We ran hybrid DFT (HSE06) on the (010) surface of La4N2S3 [Pnnm] (ending in S over La, from the bulk band edges) and found that its ionization potential is 4.9 eV.
We ran r²SCAN+U on the (104̄) surface of monoclinic CaFeF₅ [P2₁/c] (2 F termination above CaFeF, from the bulk band edges) and found that its ionization potential is 8.3 eV.
When the (010) surface of CaAlB3O7 [Cmme] (ending in CaO over BO, from the bulk band edges) is calculated with hybrid DFT (HSE06), the ionization potential is 6.5 eV.
We ran DFT (r2SCAN) on the (100) surface of arsenopyrite (FeAsS) (As termination above Fe, from the bulk band edges) and found that its ionization potential is 5.2 eV.